Relaxed structures from a DFT study of interstitial Cu at the Ga core of the perfect 60° dislocation in GaAs (F-43m)

They can include metastable forms and reference structures, such as a clean host or a free molecule. Learned potentials proposed many of the starting structures, and made any amorphous part.

The defect in the dipole's cell (As288CuGa288, charge +1), relaxed in r2SCAN:
577
Lattice="18.9511 -19.7375 -0.8986 22.6495 19.7375 0.508 0 0 16.0337" pbc="T T T"
As 24.812 -0.425 -0.233
As 23.001 -3.709 0.008
Ga 18.331 -2.88 -0.004
Ga 25.294 -2.858 0.007
Ga 23.176 -6.171 0.139
As 16.098 -3.755 0.085
As 30.364 -3.376 0.147
As 20.65 -16.86 0.212
Ga 23.029 -16.03 0.208
As 23.188 -13.563 0.237
As 25.595 -10.286 0.228
Ga 20.927 -9.453 0.223
As 20.873 -6.992 0.163
As 27.925 -6.945 0.19
Ga 16.268 -6.194 0.224
Ga 30.264 -6.082 0.181
Ga 16.133 -16.029 0.27
As 16.28 -13.577 0.329
Ga 25.55 -12.778 0.251
Ga 18.584 -12.739 0.267
As 18.625 -10.284 0.268
Ga 27.937 -9.468 0.258
Ga 14.072 -9.477 0.388
As 14.013 -7.057 0.392
Ga 11.645 -3.019 0.419
As 11.139 -0.644 0.387
As 11.788 -10.284 0.514
Ga 32.932 -2.705 0.499
Ga 9.476 -6.37 0.623
As 7.163 -7.049 0.728
As 9.472 -3.988 0.747
As 40.436 -0.434 0.666
As 33.523 -0.293 0.74
Ga 35.938 0.46 0.697
As 36.469 2.879 0.84
Ga 5.174 -2.859 0.878
Ga 1.207 0.443 1.05
Ga 32.143 3.982 1.01
Ga 34.449 7.049 0.963
As 5.712 -0.443 1.075
Ga 8.136 0.324 1.069
As 8.823 2.738 1.139
As 29.906 3.126 1.148
As 32.135 6.368 1.063
As 11.314 5.992 1.249
Ga 27.563 7.078 1.243
Ga 29.816 10.282 1.167
Ga 11.355 3.437 1.264
Ga 13.651 6.904 1.325
As 13.663 9.434 1.267
As 27.524 9.496 1.26
Ga 25.336 13.589 1.343
Ga 25.439 3.751 1.414
As 18.404 6.152 1.408
As 25.313 6.193 1.355
Ga 20.71 6.983 1.404
As 20.67 9.445 1.378
Ga 16.01 10.269 1.353
Ga 22.975 10.283 1.353
As 23.031 12.739 1.383
As 16.078 12.759 1.357
Ga 18.441 13.561 1.4
As 25.507 16.04 1.422
As 14.445 -0.547 1.542
As 16.25 2.832 1.461
As 23.206 2.866 1.503
Ga 18.551 3.686 1.49
As 18.634 16.024 1.461
Ga 21.01 16.868 1.469
As 21.357 -0.438 1.747
Ga 16.672 0.384 1.666
Ga 23.608 0.429 1.73
As 28.264 -0.289 1.77
As 19.513 -3.717 2.023
Ga 21.783 -2.878 1.983
As 26.585 -3.647 2.052
Ga 14.931 -2.931 2.072
Ga 28.882 -2.67 2.076
Ga 30.289 0.926 2.064
Ga 19.545 -16.02 2.224
Ga 22.042 -12.735 2.242
As 22.093 -10.268 2.229
Ga 24.422 -9.455 2.225
As 17.421 -7.014 2.228
As 24.392 -6.975 2.16
Ga 19.696 -6.171 2.159
Ga 26.717 -6.13 2.183
Cu 30.499 -4.707 2.225
As 17.208 -16.878 2.262
As 19.713 -13.562 2.264
Ga 15.186 -12.725 2.348
As 29.086 -10.342 2.293
Ga 17.485 -9.459 2.277
As 31.523 -6.943 2.317
As 15.201 -10.292 2.377
Ga 12.871 -6.264 2.414
As 12.749 -3.852 2.402
Ga 10.641 -9.519 2.541
Ga 33.899 -6.116 2.465
As 34.034 -3.629 2.516
As 10.615 -7.122 2.6
Ga 36.48 -2.853 2.575
As 36.984 -0.423 2.691
Ga 39.368 0.427 2.68
Ga 6.076 -6.208 2.756
Ga 8.462 -3.097 2.793
Ga 32.588 0.742 2.789
As 6.16 -3.777 2.857
Ga 35.471 3.798 2.865
As 35.544 6.218 2.946
As 2.276 -0.415 3.049
As 33.177 3.098 2.983
As 9.051 -0.73 3.095
Ga 4.654 0.432 3.078
As 5.206 2.86 3.108
Ga 7.652 3.608 3.138
Ga 30.998 7.121 3.091
As 30.966 9.52 3.149
Ga 28.76 3.912 3.171
As 7.753 6.101 3.162
As 28.719 6.317 3.231
Ga 10.132 6.86 3.234
As 12.666 2.699 3.307
Ga 12.463 10.209 3.26
Ga 26.395 10.307 3.281
As 26.428 12.742 3.33
Ga 13.145 0.228 3.425
As 26.594 2.928 3.427
Ga 14.985 3.628 3.422
As 14.879 6.117 3.355
As 21.881 6.162 3.414
Ga 17.206 6.961 3.399
Ga 24.159 7.011 3.364
As 17.183 9.441 3.364
As 24.113 9.459 3.35
Ga 19.514 10.264 3.383
As 19.58 12.73 3.402
Ga 21.91 13.566 3.398
Ga 24.44 16.89 3.442
As 19.762 2.859 3.52
Ga 22.034 3.707 3.493
As 22.105 16.024 3.463
As 17.896 -0.446 3.718
Ga 20.152 0.413 3.711
Ga 27.025 0.517 3.737
As 24.813 -0.425 3.778
As 23.005 -3.708 4.017
Ga 18.331 -2.88 4.006
Ga 25.3 -2.859 4.015
Ga 23.177 -6.171 4.148
As 16.098 -3.755 4.094
As 20.65 -16.859 4.221
Ga 23.029 -16.029 4.217
As 23.189 -13.561 4.246
As 25.599 -10.282 4.241
Ga 20.927 -9.453 4.232
As 20.874 -6.992 4.17
As 27.944 -6.935 4.221
Ga 16.268 -6.195 4.232
As 30.373 -3.35 4.226
Ga 16.133 -16.029 4.279
As 16.28 -13.577 4.337
Ga 25.551 -12.776 4.262
Ga 18.584 -12.739 4.276
As 18.625 -10.284 4.276
Ga 27.941 -9.46 4.29
Ga 14.071 -9.478 4.396
As 14.012 -7.057 4.4
Ga 30.294 -6.079 4.357
Ga 11.645 -3.019 4.428
As 11.138 -0.644 4.396
As 11.787 -10.286 4.522
Ga 32.933 -2.705 4.523
Ga 9.476 -6.37 4.632
As 7.163 -7.049 4.736
As 40.436 -0.433 4.676
Ga 35.936 0.461 4.707
As 9.472 -3.988 4.755
As 33.524 -0.292 4.753
As 36.47 2.879 4.85
Ga 5.174 -2.858 4.887
Ga 32.139 3.976 5.02
Ga 34.447 7.047 4.972
As 5.712 -0.443 5.084
Ga 8.137 0.324 5.078
Ga 1.208 0.443 5.059
As 8.823 2.738 5.148
As 32.133 6.363 5.071
As 29.904 3.11 5.154
Ga 29.815 10.282 5.175
Ga 11.355 3.437 5.274
As 11.314 5.992 5.26
Ga 13.651 6.904 5.338
Ga 27.562 7.079 5.253
As 13.662 9.434 5.294
As 27.523 9.497 5.269
Ga 25.439 3.753 5.425
As 18.404 6.152 5.417
As 25.312 6.195 5.365
Ga 20.71 6.983 5.413
As 20.67 9.445 5.388
Ga 16.011 10.268 5.359
Ga 22.975 10.283 5.362
As 23.031 12.739 5.393
As 16.082 12.758 5.375
Ga 18.444 13.561 5.412
Ga 25.336 13.589 5.352
As 25.507 16.04 5.431
As 16.25 2.832 5.47
As 23.207 2.865 5.513
Ga 18.551 3.686 5.499
As 18.635 16.024 5.474
Ga 21.011 16.868 5.479
As 14.444 -0.547 5.551
Ga 16.671 0.384 5.675
Ga 23.609 0.427 5.741
As 21.357 -0.439 5.757
As 28.272 -0.353 5.78
As 19.515 -3.717 6.031
Ga 21.786 -2.878 5.992
As 26.576 -3.667 6.062
Ga 14.931 -2.931 6.08
Ga 30.275 0.901 6.067
Ga 19.544 -16.021 6.233
As 22.09 -10.271 6.239
Ga 24.417 -9.459 6.236
As 17.421 -7.014 6.236
As 24.38 -6.982 6.169
Ga 19.697 -6.171 6.167
Ga 26.702 -6.146 6.203
Ga 28.895 -2.77 6.163
As 17.207 -16.879 6.271
As 19.712 -13.564 6.273
Ga 22.041 -12.737 6.251
As 29.116 -10.326 6.307
Ga 17.485 -9.459 6.285
Ga 15.185 -12.726 6.356
As 15.201 -10.293 6.385
As 31.503 -6.895 6.354
Ga 12.871 -6.264 6.422
As 12.749 -3.852 6.41
Ga 10.641 -9.519 6.549
Ga 33.882 -6.11 6.47
As 34.038 -3.628 6.529
As 10.615 -7.122 6.608
Ga 36.476 -2.853 6.587
As 36.982 -0.424 6.7
Ga 39.366 0.426 6.69
Ga 6.077 -6.208 6.765
Ga 8.463 -3.097 6.802
Ga 32.576 0.742 6.8
As 6.161 -3.777 6.866
Ga 35.468 3.796 6.874
As 33.174 3.095 6.993
As 35.543 6.216 6.954
As 9.051 -0.73 7.104
As 2.276 -0.415 7.057
Ga 4.655 0.434 7.087
As 5.208 2.862 7.117
Ga 7.655 3.614 7.147
Ga 30.997 7.12 7.099
Ga 28.761 3.907 7.176
As 7.759 6.107 7.172
As 28.719 6.313 7.238
Ga 10.138 6.877 7.244
As 30.966 9.519 7.157
As 12.667 2.7 7.316
Ga 12.484 10.301 7.275
Ga 26.395 10.307 7.29
As 26.428 12.742 7.339
Ga 13.145 0.228 7.433
As 26.596 2.919 7.431
Ga 14.986 3.629 7.432
As 14.879 6.117 7.366
As 21.881 6.162 7.422
Ga 17.206 6.963 7.408
Ga 24.159 7.012 7.372
As 17.18 9.443 7.374
As 24.113 9.459 7.359
Ga 19.511 10.264 7.392
As 19.579 12.73 7.414
Ga 21.909 13.567 7.408
As 19.762 2.859 7.528
Ga 22.034 3.707 7.501
As 22.104 16.024 7.473
Ga 24.44 16.89 7.452
As 17.895 -0.446 7.726
Ga 20.152 0.413 7.719
Ga 27.037 0.505 7.732
As 24.819 -0.429 7.785
As 23.006 -3.709 8.026
Ga 18.331 -2.88 8.013
Ga 25.306 -2.865 8.03
As 16.098 -3.755 8.102
As 20.651 -16.859 8.229
Ga 23.03 -16.028 8.225
As 25.605 -10.278 8.248
Ga 20.926 -9.454 8.24
As 20.87 -6.993 8.179
As 27.954 -6.924 8.224
Ga 16.267 -6.195 8.24
Ga 23.173 -6.172 8.158
As 30.335 -3.43 8.201
Ga 16.13 -16.031 8.288
As 16.278 -13.579 8.346
As 23.191 -13.56 8.254
Ga 25.554 -12.771 8.27
Ga 18.582 -12.74 8.284
As 18.623 -10.285 8.285
Ga 27.948 -9.446 8.29
Ga 30.288 -5.985 8.301
Ga 14.07 -9.478 8.404
As 14.012 -7.057 8.408
Ga 11.645 -3.019 8.436
As 11.138 -0.644 8.405
As 11.787 -10.286 8.53
Ga 32.89 -2.722 8.517
Ga 9.476 -6.37 8.64
As 7.163 -7.049 8.745
As 40.435 -0.434 8.685
Ga 35.925 0.454 8.715
As 9.472 -3.988 8.764
As 33.509 -0.307 8.758
Ga 5.174 -2.858 8.895
As 36.466 2.874 8.858
Ga 32.14 3.977 9.029
Ga 34.447 7.047 8.98
As 5.713 -0.442 9.092
Ga 8.137 0.326 9.086
Ga 1.207 0.443 9.068
As 32.133 6.364 9.08
As 8.824 2.74 9.156
As 29.905 3.114 9.162
Ga 29.815 10.282 9.183
Ga 11.356 3.441 9.282
As 11.315 5.996 9.268
Ga 13.649 6.915 9.345
Ga 27.563 7.077 9.259
As 13.66 9.441 9.297
As 27.524 9.496 9.277
Ga 25.441 3.749 9.428
As 18.404 6.153 9.426
As 25.313 6.192 9.371
Ga 20.71 6.984 9.421
As 20.67 9.445 9.396
Ga 16.004 10.271 9.368
Ga 22.974 10.283 9.371
As 23.032 12.739 9.402
As 16.071 12.762 9.381
Ga 18.434 13.56 9.42
Ga 25.336 13.589 9.36
As 25.508 16.04 9.44
As 16.25 2.833 9.478
As 23.208 2.864 9.519
Ga 18.551 3.686 9.507
As 18.633 16.024 9.484
Ga 21.008 16.868 9.488
As 14.445 -0.547 9.559
Ga 16.671 0.384 9.683
Ga 23.61 0.426 9.744
As 21.358 -0.439 9.763
As 28.272 -0.349 9.787
As 19.512 -3.718 10.039
Ga 21.783 -2.879 9.997
As 26.596 -3.655 10.073
Ga 14.931 -2.931 10.089
Ga 28.935 -2.76 10.128
Ga 30.271 0.908 10.081
Ga 19.543 -16.022 10.241
As 22.092 -10.27 10.246
Ga 24.419 -9.456 10.241
As 17.418 -7.014 10.244
As 24.384 -6.979 10.176
Ga 19.694 -6.172 10.174
Ga 26.706 -6.135 10.198
As 17.206 -16.88 10.278
As 19.712 -13.564 10.281
Ga 22.041 -12.736 10.259
As 29.117 -10.323 10.31
Ga 17.483 -9.46 10.294
As 31.477 -6.886 10.324
Ga 15.184 -12.727 10.364
As 15.2 -10.294 10.394
Ga 12.872 -6.264 10.431
As 12.749 -3.852 10.419
Ga 33.855 -6.116 10.475
As 34.017 -3.632 10.528
Ga 10.641 -9.519 10.558
As 10.615 -7.122 10.617
Ga 36.461 -2.855 10.591
As 36.978 -0.427 10.707
Ga 39.363 0.426 10.697
Ga 6.077 -6.208 10.773
Ga 8.463 -3.097 10.81
Ga 32.572 0.738 10.805
As 6.161 -3.777 10.874
Ga 35.467 3.795 10.882
As 33.174 3.091 11
As 35.542 6.215 10.963
As 9.051 -0.73 11.113
As 2.277 -0.415 11.066
Ga 4.655 0.434 11.095
As 5.209 2.862 11.125
Ga 30.998 7.12 11.107
Ga 7.655 3.615 11.155
Ga 28.761 3.908 11.184
As 7.76 6.108 11.179
As 28.719 6.314 11.246
As 30.966 9.52 11.165
As 12.667 2.701 11.323
Ga 10.138 6.882 11.25
Ga 12.483 10.316 11.276
Ga 26.395 10.307 11.297
As 26.429 12.741 11.347
Ga 13.145 0.229 11.441
As 26.595 2.923 11.438
Ga 14.985 3.631 11.439
As 14.878 6.119 11.371
As 21.881 6.162 11.43
Ga 17.205 6.966 11.416
Ga 24.16 7.011 11.379
As 17.18 9.445 11.381
As 24.113 9.458 11.367
Ga 19.511 10.265 11.4
As 19.577 12.73 11.42
Ga 21.908 13.566 11.415
As 19.762 2.86 11.536
Ga 22.035 3.707 11.507
As 22.105 16.023 11.481
Ga 24.441 16.89 11.46
As 17.895 -0.447 11.734
Ga 20.152 0.413 11.726
Ga 27.031 0.51 11.729
As 24.815 -0.427 11.791
As 23.001 -3.71 12.031
Ga 18.331 -2.88 12.021
Ga 25.297 -2.863 12.02
As 16.098 -3.756 12.111
As 20.651 -16.859 12.237
Ga 23.03 -16.028 12.233
Ga 20.925 -9.454 12.247
As 20.868 -6.994 12.186
As 27.953 -6.924 12.224
Ga 16.267 -6.195 12.249
Ga 23.17 -6.173 12.16
As 30.338 -3.43 12.205
Ga 16.13 -16.031 12.296
As 23.191 -13.56 12.262
Ga 25.553 -12.772 12.276
Ga 18.582 -12.74 12.292
As 18.623 -10.286 12.293
As 25.604 -10.279 12.255
Ga 27.947 -9.447 12.291
Ga 30.287 -5.986 12.283
As 16.278 -13.579 12.354
Ga 14.07 -9.479 12.413
As 14.012 -7.058 12.417
Ga 11.645 -3.019 12.444
As 11.139 -0.644 12.413
As 11.786 -10.287 12.539
Ga 32.891 -2.722 12.525
Ga 9.476 -6.37 12.648
As 40.435 -0.434 12.691
Ga 35.926 0.454 12.722
As 7.164 -7.049 12.753
As 9.472 -3.988 12.772
As 33.51 -0.306 12.765
Ga 5.174 -2.858 12.904
As 36.466 2.874 12.866
Ga 32.139 3.976 13.035
Ga 34.447 7.047 12.988
As 5.713 -0.442 13.101
Ga 8.137 0.326 13.094
Ga 1.207 0.443 13.075
As 32.133 6.363 13.088
As 8.824 2.74 13.164
As 29.904 3.111 13.171
Ga 29.816 10.282 13.192
Ga 11.356 3.441 13.289
As 11.315 5.996 13.274
Ga 27.563 7.078 13.268
As 13.66 9.44 13.296
As 27.524 9.497 13.285
Ga 25.439 3.752 13.435
As 18.404 6.153 13.433
As 25.313 6.194 13.379
Ga 13.649 6.915 13.35
Ga 20.71 6.983 13.429
As 20.67 9.445 13.404
Ga 16.003 10.272 13.376
Ga 22.975 10.282 13.379
As 23.032 12.738 13.409
As 16.069 12.762 13.381
Ga 18.433 13.56 13.425
Ga 25.336 13.589 13.368
As 25.508 16.04 13.448
As 16.251 2.833 13.486
As 23.207 2.865 13.528
Ga 18.551 3.687 13.515
As 18.631 16.024 13.486
Ga 21.007 16.868 13.494
As 14.445 -0.546 13.567
Ga 16.672 0.384 13.691
As 21.357 -0.438 13.772
As 28.264 -0.338 13.789
Ga 23.608 0.428 13.75
As 19.513 -3.717 14.048
Ga 21.784 -2.878 14.006
As 26.563 -3.667 14.078
Ga 14.931 -2.931 14.097
Ga 28.872 -2.761 14.068
Ga 30.275 0.904 14.088
Ga 19.543 -16.022 14.249
Ga 24.415 -9.461 14.246
As 24.374 -6.984 14.181
Ga 19.697 -6.171 14.184
Ga 26.693 -6.148 14.19
As 17.207 -16.879 14.286
As 19.711 -13.564 14.289
Ga 22.04 -12.737 14.266
As 22.089 -10.272 14.253
As 29.115 -10.328 14.313
Ga 17.485 -9.459 14.302
As 17.421 -7.014 14.254
As 31.504 -6.898 14.297
Ga 15.185 -12.726 14.373
As 15.201 -10.293 14.402
Ga 12.871 -6.264 14.439
As 12.749 -3.852 14.427
Ga 33.88 -6.11 14.486
As 34.031 -3.628 14.532
Ga 10.641 -9.519 14.566
As 10.615 -7.122 14.625
Ga 36.473 -2.853 14.597
As 36.982 -0.425 14.714
Ga 39.366 0.426 14.704
Ga 6.077 -6.208 14.782
Ga 8.463 -3.097 14.818
Ga 32.577 0.74 14.812
As 6.161 -3.777 14.882
Ga 35.467 3.795 14.889
As 33.174 3.094 15.008
As 35.542 6.216 14.971
As 9.051 -0.73 15.121
As 2.276 -0.415 15.073
Ga 4.654 0.434 15.103
As 5.208 2.861 15.133
Ga 30.998 7.121 15.115
Ga 7.655 3.613 15.163
Ga 28.763 3.909 15.19
As 7.759 6.107 15.186
As 30.966 9.52 15.173
As 12.667 2.7 15.331
As 28.719 6.315 15.254
Ga 10.138 6.875 15.257
Ga 12.483 10.299 15.277
Ga 26.395 10.307 15.306
Ga 13.145 0.228 15.449
As 26.594 2.93 15.446
Ga 14.986 3.629 15.447
As 14.879 6.117 15.377
As 21.881 6.162 15.438
Ga 17.206 6.964 15.424
Ga 24.16 7.011 15.388
As 17.18 9.444 15.388
As 24.113 9.458 15.375
Ga 19.511 10.264 15.408
As 19.578 12.73 15.425
As 26.428 12.741 15.356
Ga 21.908 13.566 15.422
As 19.762 2.86 15.545
Ga 22.034 3.707 15.516
As 22.104 16.024 15.488
Ga 24.44 16.89 15.467
As 17.896 -0.446 15.743
Ga 20.152 0.413 15.735
Ga 27.022 0.52 15.732
